First-principles data

| formula | functional | remark | result |
|---|---|---|---|
| Ti(cyclo[CCHCHCHCH])Cl3 adsorbed on Si/Ti-terminated Ti5Si3(0001) | rev-vdW-DF2 | a bond is so stretched that an adsorbate may be little more than its pieces; the program warned about an electronic state | shortest bond from adsorbate Ti to surface Ti 2.69 Å; shortest bond from adsorbate Ti to surface Si 2.70 Å; shortest bond from adsorbate C to surface Si 2.04 Å; shortest bond from adsorbate C to surface Ti 2.24 Å; shortest bond from adsorbate H to surface Ti 2.12 Å; shortest bond from adsorbate Cl to surface Ti 2.42 Å |
| TiHBr3 adsorbed on Al-terminated γ-TiAl(110) | rev-vdW-DF2 | - | shortest bond from adsorbate Ti to surface Ti 2.74 Å; shortest bond from adsorbate Ti to surface Al 2.80 Å; shortest bond from adsorbate Br to surface Al 2.50 Å; shortest bond from adsorbate H to surface Al 1.73 Å; longest Ti-Br bond length within the adsorbate 2.65 Å; Ti-H bond length within the adsorbate 1.84 Å |
| Ti(CH3CH(CH3)O)(CH3C(CH3)O) adsorbed on Al-terminated Al3Ti(110) | rev-vdW-DF2 | the program warned about an electronic state | shortest bond from adsorbate Ti to surface Ti 2.63 Å; shortest bond from adsorbate Ti to surface Al 2.73 Å; shortest bond from adsorbate O to surface Al 1.92 Å; shortest bond from adsorbate C to surface Al 2.13 Å; longest C-C bond length within the adsorbate 1.52 Å; longest Ti-O bond length within the adsorbate 1.99 Å |
| TiCp(NH)Cl2 adsorbed on N/Ti-terminated TiN(100) | rev-vdW-DF2 | some starts fell apart, so it may be short-lived | shortest bond from adsorbate Ti to surface Ti 3.36 Å; shortest bond from adsorbate Cl to surface Ti 2.63 Å; shortest bond from adsorbate N to surface Ti 2.15 Å; longest Ti-C bond length within the adsorbate 2.39 Å; C-C bond length within the adsorbate 1.42 Å; longest Ti-Cl bond length within the adsorbate 2.38 Å |
| Ti(CH3CH(CH3)O)3 adsorbed on Si-terminated C54-TiSi2(111) | rev-vdW-DF2 | - | shortest bond from adsorbate Ti to surface Ti 2.79 Å; shortest bond from adsorbate Ti to surface Si 2.89 Å; shortest bond from adsorbate O to surface Si 1.80 Å; C-C bond length within the adsorbate 1.52 Å; longest Ti-O bond length within the adsorbate 2.00 Å; longest C-O bond length within the adsorbate 1.47 Å |